Simulation summary

1. Si₂N₂O (amorphous), reaction Si-N + HCl → Si-Cl + H-N of one molecule with one Si-N bond, one typical site with d(Si–N) = 1.72 Å, CN(attacked Si) = 4 N, CN(leaving N) = 3 Si, ∠Si–N–Si = 118° and 128° to this bond, no molecule present yet: r2SCAN+rVV10 (remark: a learned potential made the glass) Bader charge of the attacked Si 3.10 e, Bader charge of the leaving N -2.32 e